First-principles data

| Crystal | Symmetry | Case | Theory | Remark | Result |
|---|---|---|---|---|---|
| Mo₃Pd₂ | #139 | - | LDA | - | density of states within about 0.2 eV of the Fermi level 0.930 states/eV per atom |
| Cs₂ScBr₅ | #123 | - | MS0 | doubtful | mean electron mass 2.79 m_e |
| Ti₄Mo₃ | #8 | under an applied pressure of 10 GPa | r2SCAN | - | lattice constant a 9.854 Å; lattice constant b 3.123 Å; lattice constant c 7.037 Å; density 7.444 g/cm³; mean distance to the nearest neighbour 2.617 Å; shortest distance from Mo to its first shell of neighbours 2.555 Å |
| InGaSeTe | P-6m2 | - | B3LYP | - | theoretical band gap 0.88 eV |
| Ba₂Ag₂S₂Se | #12 | - | MACE-MPA-0+D3(BJ) (machine-learned potential) | - | lowest optical phonon at the zone centre (negative if imaginary) 49.58 cm⁻¹ |
| Nb₂MoSi₂ | #127 | - | r2SCAN | - | volume 15.3 Å³/atom |
| Ba₂NiCu₃Si₂ | #156 | - | SG4 | - | density of states within about 0.2 eV of the Fermi level 0.418 states/eV per atom |
| B₅PAs₃Sb | #160 | biaxial ε∥ = +3%, (10-10) plane | HSE06 | - | theoretical smallest direct gap 2.039 eV; energy relative to the unstrained cell 26.60 meV/atom; mean in-plane stress, positive in tension 9.657 GPa |